Q: What does r2SCAN meta-GGA give for U2Ni2Sn [No. 127]?
A: The maximum ρλ over the transport axes is 31.7 ×10⁻¹⁶ Ω m².

Q: What does r2SCAN meta-GGA give for La2YSi2 [No. 127]?
A: The partial DOS of La 5d states at E_F per eV and La atom is 0.19, the partial DOS of La 4f states at E_F per eV and La atom is 0.051, the partial DOS of Y 4d states at E_F per eV and Y atom is 0.38 and the partial DOS of Si 3p states at E_F per eV and Si atom is 0.21.